{"compound": "GeBi2SeTe3", "space_group": "R3m, rhombohedral", "method": "r²SCAN+rVV10", "remark": "doubtful: the gap is so narrow that the bands may be inverted", "electron effective mass [m_e]": 0.17}
{"compound": "Al2Se5", "space_group": "C2/m, monoclinic", "method": "SCAN+rVV10", "electron effective mass [m_e]": 0.29}
{"compound": "CaB2S4", "space_group": "Cccm, orthorhombic", "method": "DFT-r2SCAN", "electron effective mass [m_e]": 0.59}
{"compound": "MgNaAgSnS4", "space_group": "I-4, tetragonal", "method": "r²SCAN+D3(BJ)", "electron effective mass [m_e]": 0.26}
{"compound": "Ba2MgB2S6", "space_group": "C2/m, monoclinic", "method": "r²SCAN+D3(BJ)", "electron effective mass [m_e]": 0.71}
{"compound": "Fr2MnCdBrCl5", "space_group": "Cm", "method": "SCAN+rVV10", "electron effective mass [m_e]": 0.43}
{"compound": "Fr2AgInCl6", "space_group": "Fm-3m, cubic", "method": "r²SCAN+D3(BJ)", "electron effective mass [m_e]": 0.30}
{"compound": "CsOsF6 (cesium hexafluoroosmate(V))", "space_group": "R-3m, rhombohedral", "method": "PBEsol+U", "electron effective mass [m_e]": 4.97}
{"compound": "Pb4GeS3Se2", "space_group": "I4mm, tetragonal", "method": "DFT-PBEsol", "remark": "doubtful: the gap is so narrow that the bands may be inverted", "electron effective mass [m_e]": 0.48}
{"compound": "SrCaMgTe3", "space_group": "C2/c, monoclinic", "method": "DFT-PBEsol", "remark": "doubtful", "electron effective mass [m_e]": 0.35}
{"compound": "Ag2HgGeS4", "space_group": "I-4, tetragonal", "method": "DFT-PBEsol", "electron effective mass [m_e]": 0.06}
{"compound": "Ba3Mg2Cu2As4", "space_group": "P-3m1, trigonal", "method": "TASK", "electron effective mass [m_e]": 0.74}
{"compound": "KLi2P", "space_group": "R3m, rhombohedral", "method": "MVS", "electron effective mass [m_e]": 0.31}
{"compound": "Ca2TaN3", "space_group": "C2/c", "method": "r²SCAN+D3(BJ)-ATM", "electron effective mass [m_e]": 0.51}
{"compound": "In3Ga2P2As3", "space_group": "R3m, rhombohedral", "method": "DFT-r2SCAN", "electron effective mass [m_e]": 0.04}
{"compound": "Rb2SnHg2Te4", "space_group": "C2/m, monoclinic", "method": "MS0", "remark": "doubtful: the gap is so narrow that the bands may be inverted", "electron effective mass [m_e]": 0.30}
{"compound": "BiInSb2Se6", "space_group": "R3m, rhombohedral", "method": "r²SCAN+D3(BJ)", "electron effective mass [m_e]": 0.16}
{"compound": "Zn2Cd2SSeTe2", "space_group": "Fmm2, orthorhombic", "method": "DFT-PBEsol", "electron effective mass [m_e]": 0.07}
{"compound": "Li2Be2PAs", "space_group": "P-6m2", "method": "mTASK", "electron effective mass [m_e]": 0.32}
{"compound": "MgTiRhGa", "space_group": "F-43m, cubic", "method": "DFT-PBEsol", "electron effective mass [m_e]": 1.60}
{"compound": "Mg2SiTe4", "space_group": "I-42m, tetragonal", "method": "DFT-PBEsol", "electron effective mass [m_e]": 0.63}
{"compound": "MgZn4Se2Te3", "space_group": "R3m, rhombohedral", "method": "DFT-PBEsol", "electron effective mass [m_e]": 0.10}
{"compound": "NaAgCdSiO4", "space_group": "I-4, tetragonal", "method": "DFT-r2SCAN", "electron effective mass [m_e]": 0.39}
{"compound": "K2SBr6", "space_group": "Fm-3m, cubic", "method": "DFT-PBEsol", "electron effective mass [m_e]": 0.29}
{"compound": "NaBiSe2", "space_group": "R3m, rhombohedral", "method": "WC", "electron effective mass [m_e]": 0.16}
{"compound": "PNSe", "space_group": "P32, trigonal", "method": "TM", "electron effective mass [m_e]": 0.81}
{"compound": "Ca2ZrTiO6", "space_group": "C2/m, monoclinic", "method": "DFT (LDA)", "electron effective mass [m_e]": 0.79}
{"compound": "Zn3ScAlS6", "space_group": "R3m, rhombohedral", "method": "rVV10", "remark": "doubtful: the gap is so narrow that the bands may be inverted", "electron effective mass [m_e]": 0.75}
{"compound": "Zn2GeTe4", "space_group": "I-4, tetragonal", "method": "DFT-r2SCAN", "remark": "doubtful", "electron effective mass [m_e]": 0.40}
{"compound": "LiSrAs", "space_group": "P63/mmc, hexagonal", "method": "DFT-PBEsol", "electron effective mass [m_e]": 0.40}
{"compound": "Ba4Zn2SbAsBi2", "space_group": "Cm, monoclinic", "method": "r²SCAN+D3(BJ)-ATM", "remark": "doubtful: the gap is so narrow that the bands may be inverted", "electron effective mass [m_e]": 0.70}
{"compound": "Mg3Hg5S6Se2", "space_group": "P3m1, trigonal", "method": "HISS", "electron effective mass [m_e]": 0.14}